gaseous RhH(PF3)2, name: hydridobis(trifluorophosphine)rhodium by binary-encounter-Bethe (BEB) theory on G0W0 levels//ωB97X-D3(BJ) (remark: not checked against measurements) => peak electron-impact TICS 18.9 Å², energy of the electron-impact ionisation cross-section maximum 97 eV
gaseous InMe2I, name: iododimethylindium by binary-encounter-Bethe (BEB) theory on G0W0 levels//ωB97X-D3(BJ) (remark: this method missed its lab check) => peak electron-impact TICS 16.7 Å²
gaseous S(OH)2, name: dihydroxosulfur by binary-encounter-Bethe (BEB) theory on Hartree-Fock orbitals with an ωB97M-V threshold (remark: this method missed its lab check) => peak electron-impact TICS 6.72 Å²
gaseous CHI, name: iodomethylene by binary-encounter-Bethe (BEB) theory on G0W0 levels//ωB97X-D3(BJ) (remark: this method missed its lab check; a ground state's spin is unsure) => peak electron-impact TICS 7.89 Å²
gaseous cod, name: 1,5-cyclooctadiene by binary-encounter-Bethe (BEB) theory on G0W0 levels//ωB97X-D3(BJ) (remark: this method missed its lab check) => peak electron-impact TICS 21.3 Å²
gaseous TiCl(OH)3, name: chlorotrihydroxotitanium by binary-encounter-Bethe (BEB) theory on G0W0 levels//ωB97X-D3(BJ) (remark: not checked against measurements) => peak electron-impact TICS 13.1 Å², energy of the electron-impact ionisation cross-section maximum 84 eV
gaseous Rh(EtCp)2, name: bis(ethylcyclopentadienyl)rhodium by binary-encounter-Bethe (BEB) theory on G0W0 levels//ωB97X-D3(BJ) (remark: not checked against measurements) => peak electron-impact TICS 45.0 Å², energy of the electron-impact ionisation cross-section maximum 70 eV
gaseous InCl2(hmds), name: (bis(trimethylsilyl)amido)dichloroindium by binary-encounter-Bethe (BEB) theory on Hartree-Fock orbitals with an ωB97M-V threshold (remark: this method missed its lab check) => peak electron-impact TICS 33.6 Å²
gaseous SiI(NMe2)3, name: tris(dimethylamino)iodosilane by binary-encounter-Bethe (BEB) theory on Hartree-Fock orbitals with an ωB97M-V threshold (remark: this method missed its lab check) => peak electron-impact TICS 30.5 Å²
gaseous W(CO)5(SMe2), name: pentacarbonyl(dimethyl sulfide)tungsten by binary-encounter-Bethe (BEB) theory on G0W0 levels//ωB97X-D3(BJ) (remark: not checked against measurements) => peak electron-impact TICS 31.8 Å², energy of the electron-impact ionisation cross-section maximum 78 eV
gaseous PbMe2, name: dimethyllead by binary-encounter-Bethe (BEB) theory on G0W0 levels//ωB97X-D3(BJ) (remark: this method missed its lab check; too low, as an outer core shell is left out) => peak electron-impact TICS 11.8 Å²
gaseous SiMe2(NHSiMe3), name: dimethyl(trimethylsilylamido)silicon by binary-encounter-Bethe (BEB) theory on Hartree-Fock orbitals with an ωB97M-V threshold (remark: this method missed its lab check) => peak electron-impact TICS 23.2 Å²
gaseous BCl2(NC4H8), name: dichloro(pyrrolidino)borane by binary-encounter-Bethe (BEB) theory on Hartree-Fock orbitals with an ωB97M-V threshold (remark: this method missed its lab check) => peak electron-impact TICS 19.0 Å²
gaseous GaCl2(hfac), name: dichloro(hexafluoroacetylacetonato)gallium by binary-encounter-Bethe (BEB) theory on Hartree-Fock orbitals with an ωB97M-V threshold (remark: this method missed its lab check) => peak electron-impact TICS 22.0 Å²
gaseous SnF(OH)3, name: fluorotrihydroxotin by binary-encounter-Bethe (BEB) theory on G0W0 levels//ωB97X-D3(BJ) (remark: this method missed its lab check) => peak electron-impact TICS 10.2 Å²
gaseous AlF2Cl, name: chlorodifluoroaluminium by binary-encounter-Bethe (BEB) theory on G0W0 levels//ωB97X-D3(BJ) (remark: this method missed its lab check) => peak electron-impact TICS 7.54 Å²
gaseous AsH2(SMe), name: (methanethiolato)arsine by binary-encounter-Bethe (BEB) theory on G0W0 levels//ωB97X-D3(BJ) (remark: this method missed its lab check) => peak electron-impact TICS 12.3 Å²
gaseous InH(NMe2)2, name: bis(dimethylamido)hydridoindium by binary-encounter-Bethe (BEB) theory on Hartree-Fock orbitals with an ωB97M-V threshold (remark: this method missed its lab check) => peak electron-impact TICS 20.1 Å²
gaseous SiI(OMe)2, name: iododimethoxosilicon by binary-encounter-Bethe (BEB) theory on Hartree-Fock orbitals with an ωB97M-V threshold (remark: this method missed its lab check) => peak electron-impact TICS 16.0 Å²
gaseous Bi(OMe)2, name: dimethoxobismuth by binary-encounter-Bethe (BEB) theory on Hartree-Fock orbitals with an ωB97M-V threshold (remark: this method missed its lab check) => peak electron-impact TICS 12.9 Å²
gaseous Cr(CO)5, name: pentacarbonylchromium by binary-encounter-Bethe (BEB) theory on G0W0 levels//ωB97X-D3(BJ) (remark: not checked against measurements) => peak electron-impact TICS 19.3 Å², energy of the electron-impact ionisation cross-section maximum 94 eV
gaseous SiOCl2, name: dichlorooxosilicon by binary-encounter-Bethe (BEB) theory on G0W0 levels//ωB97X-D3(BJ) (remark: this method missed its lab check) => peak electron-impact TICS 10.5 Å²
gaseous B(NH3), name: ammineboron by binary-encounter-Bethe (BEB) theory on G0W0 levels//ωB97X-D3(BJ) (remark: this method missed its lab check) => peak electron-impact TICS 6.65 Å²
gaseous ZnH, name: zinc monohydride by binary-encounter-Bethe (BEB) theory on Hartree-Fock orbitals with an ωB97M-V threshold (remark: this method missed its lab check) => peak electron-impact TICS 3.90 Å²